First-principles data

Q: What does HSE06 hybrid DFT give for the sulfur-tin pair (S_O–Sn_Si) in α-quartz SiO₂ [P3₂21] (charge +1, spin 1/2, about C1 symmetry, nucleus: Sn with 3 O at 1.88 to 1.91 Å and 1 S at 2.45 Å, part of the defect, 2.45 Å from the atom with the most spin) (remark: the isotropic part lacks core polarization)?
A: The isotropic ¹¹⁹Sn hyperfine coupling constant A_iso is 171 MHz and the anisotropic part (A∥ − a)/2 of the ¹¹⁹Sn hyperfine interaction is 10.2 MHz.

Q: What does HSE06 hybrid DFT give for N on O's site next to Zn on Sn's site in rutile SnO2 [P42/mnm] (charge -2, spin 1/2, about C2v symmetry, nucleus: Sn with 5 O at 2.07 to 2.10 Å and 1 N at 2.08 Å, 2.08 Å from the atom with the most spin, mean of 2 alike) (remark: the isotropic part lacks core polarization)?
A: The isotropic ¹¹⁹Sn hyperfine coupling constant A_iso is 523 MHz and the anisotropic part (A∥ − a)/2 of the ¹¹⁹Sn hyperfine interaction is 10.7 MHz.

Task: estimate the PBEsol on HSE06 geometries result for the tin-tungsten pair (Sn_Hf–W_Hf) in monoclinic HfO₂ (charge +1, spin 1/2, about C1 symmetry, nucleus: Sn with 6 O at 2.02 to 2.17 Å, part of the defect, 3.65 Å from the atom with the most spin) (remark: the isotropic part lacks core polarization).
Answer: isotropic ¹¹⁹Sn hyperfine coupling constant A_iso -238 MHz and anisotropic part (A∥ − a)/2 of the ¹¹⁹Sn hyperfine interaction -3.13 MHz

Q: What does DD-PBE0 on HSE06 geometries give for Sn on Si's site next to interstitial Cu in diamond cubic Si [Fd-3m] (charge 0, spin 1/2, about C2v symmetry, nucleus: Sn with 4 Si at 2.53 to 2.59 Å and 1 Cu at 2.77 Å, part of the defect, 2.77 Å from the atom with the most spin) (remark: probably depends on the cell's size; the isotropic part lacks core polarization)?
A: The isotropic ¹¹⁹Sn hyperfine coupling constant A_iso is -244 MHz and the anisotropic part (A∥ − a)/2 of the ¹¹⁹Sn hyperfine interaction is -0.74 MHz.

Q: What does PBEsol on HSE06 geometries give for O on C's site next to Sn on C's site in C [Fd-3m] (charge -1, spin 1/2, about C1 symmetry, nucleus: Sn with 1 O at 1.84 Å and 7 C at 1.92 to 2.56 Å, part of the defect, 2.52 Å from the atom with the most spin) (remark: the isotropic part lacks core polarization)?
A: The isotropic ¹¹⁹Sn hyperfine coupling constant A_iso is 146 MHz and the anisotropic part (A∥ − a)/2 of the ¹¹⁹Sn hyperfine interaction is -7.08 MHz.